DFT results

## Ag2CuSnS4 in I-4
HSE06 results
density of electronic states g(E) within roughly 0.2 eV on either side of the Fermi level: 0.588 states/eV per atom

## Y2HfC3 in I4/mmm
r²SCAN results
density of electronic states g(E) within roughly 0.2 eV on either side of the Fermi level: 0.604 states/eV per atom
Drude plasma energy ħω_p averaged over directions: 5.765 eV
basal-plane Drude plasma energy ħω_p: 6.025 eV
Drude ħω_p (c-axis component): 5.207 eV
⟨ρλ⟩ (orientational average): 8.544 10⁻¹⁶ Ω m²
in-plane ρ_0 × λ (⊥ c): 8.144 10⁻¹⁶ Ω m²

## orthorhombic Ta₂TiVSi₄ in Pmm2, #25
OFR2 results
density of electronic states g(E) within roughly 0.2 eV on either side of the Fermi level: 0.462 states/eV per atom

## tetragonal Sc₃RuAg₂ in P4/mmm, #123, +2% uniaxial strain along [001], other dimensions held
vdW-DF3-opt2 results
density of electronic states g(E) within roughly 0.2 eV on either side of the Fermi level: 0.736 states/eV per atom
E(ε) − E(0): 2.899 meV atom⁻¹
longitudinal stress in uniaxial tension (+) or compression (−): 2.368 GPa

## tetragonal LaNiGe₂Si in I4mm, #107
GGA-PBEsol results
density of electronic states g(E) within roughly 0.2 eV on either side of the Fermi level: 0.243 states/eV per atom
arithmetic mean of the Voigt and Reuss shear moduli: 56.24 GPa
E_VRH: 143.9 GPa
C11: 164.4 GPa
C12: 89.76 GPa
C13: 73.19 GPa

## MnP-type WP in Pnma, +3% biaxial strain in the (001) plane
GGA-PBEsol results
density of electronic states g(E) within roughly 0.2 eV on either side of the Fermi level: 0.438 states/eV per atom
E(ε) − E(0): 24.65 meV atom⁻¹
⟨σ_∥⟩ (tension positive): 8.705 GPa

## orthorhombic CaLaIn₄ in Imm2, #44, -1% uniaxial strain along [100]
GGA-PBEsol results
density of electronic states g(E) within roughly 0.2 eV on either side of the Fermi level: 0.555 states/eV per atom
E(ε) − E(0): 0.532 meV atom⁻¹
longitudinal stress in uniaxial tension (+) or compression (−): -0.692 GPa

## rhombohedral In₃B₂NP₄ in R3m, #160
GGA-PBEsol results
density of electronic states g(E) within roughly 0.2 eV on either side of the Fermi level: 0.133 states/eV per atom

## La2Ru4ZnGe3 in P-4m2
WC results
density of electronic states g(E) within roughly 0.2 eV on either side of the Fermi level: 0.476 states/eV per atom

## trigonal TiV₂S₃Se₃ in P3m1, #156
rVV10 results
density of electronic states g(E) within roughly 0.2 eV on either side of the Fermi level: 0.476 states/eV per atom
spin polarisation in the vicinity of the Fermi level: 36.01 %
arithmetic mean of the Voigt and Reuss shear moduli: 24.09 GPa
E_VRH: 59.64 GPa
C11: 104.7 GPa
C12: 19.63 GPa

## hexagonal Mg₃Ir₂RhGa₃ in P6̄2m, #189
LDA results
density of electronic states g(E) within roughly 0.2 eV on either side of the Fermi level: 0.368 states/eV per atom

## Ni2In-type dimagnesium stannide in P6₃/mmc, #194
PBEsol+D3 results
density of electronic states g(E) within roughly 0.2 eV on either side of the Fermi level: 0.403 states/eV per atom

## CaAgSi3 in I4mm
LDA results
density of electronic states g(E) within roughly 0.2 eV on either side of the Fermi level: 0.221 states/eV per atom

## ScZrZnCd in I4/mmm, on the lattice of YZrZnCd
HSE06 results
density of electronic states g(E) within roughly 0.2 eV on either side of the Fermi level: 0.690 states/eV per atom

## monoclinic TaNbMoP₃ in Cm, #8
LDA results
density of electronic states g(E) within roughly 0.2 eV on either side of the Fermi level: 0.388 states/eV per atom

## tetragonal CaCdCu in P4/nmm, #129
r²SCAN+rVV10 results
density of electronic states g(E) within roughly 0.2 eV on either side of the Fermi level: 0.493 states/eV per atom